First-principles data

| Crystal | Case | Theory | Remark | Result |
|---|---|---|---|---|
| reaction Ru(tmm)(CO)2* → Ru(tmm)(CO)* + CO* on Ru(0001) | tmm: trimethylenemethane | optB88-vdW//rev-vdW-DF2 | the same calculation in rev-vdW-DF2 missed its lab check; the barrier may be too low, as DFT didn't follow the whole path | activation barrier from the adsorbed reactant 0.43 eV |
| *BH$_3$ → *BH$_2$ + *H on Mo(110) predosed with boron to 23.2 atoms nm⁻² | surface cell area 1.12 nm² | RPBE//rev-vdW-DF2 | - | activation barrier from the adsorbed reactant 0.10 eV; energy of the transition state relative to the gas-phase reactant -1.42 eV; energy of the transition state less that on the clean surface, both relative to the gas 0.67 eV |